## Ba2MnZn2As2O2 [#139], -0.5% biaxial strain in the (001) plane
AM05 results
magnetic moment: 0.53 μB/atom

## HfCo5 [Cmmm]
DFT (PBEsol) results
magnetic moment: 0.90 μB/atom

## MnSe (manganese selenide) [#26], on the lattice of MnS
PBEsol+U results
magnetic moment: 0.00 μB/atom

## NaDyS2 [R-3m], -1% biaxial strain in the (11-20) plane
DFT (PBEsol) results
magnetic moment: 1.25 μB/atom

## Ag2FeBr4 [Cmmm]
PBEsol+SOC results
magnetic moment: 0.57 μB/atom

## CoNi3Pd2 [#156]
LAK results
magnetic moment: 0.79 μB/atom

## 1T-VS2 [P-3m1]
DFT-LDA results
magnetic moment: 0.00 μB/atom

## MoHf2S6 [#148]
vdW-DF-cx results
magnetic moment: 0.15 μB/atom

## CaCrMnP2 [#119], -3% biaxial strain in the (100) plane
PBEsol+SOC results
magnetic moment: 0.59 μB/atom

## HfRhCo4 [#216], on the lattice of NbRhCo4
HSE06 hybrid DFT results
magnetic moment: 1.24 μB/atom

## Ni2TaPO7 [Cm]
r2SCAN meta-GGA results
remark: not the ground state
magnetic moment: 0.36 μB/atom

## NbCoGa2 [#123], -3% uniaxial strain along [100]
DFT (PBEsol) results
magnetic moment: 0.06 μB/atom